First-principles data

TM run on PbZrO3 (space group R-3) finished: hole effective mass m_h* harmonically averaged over directions = 0.819 m0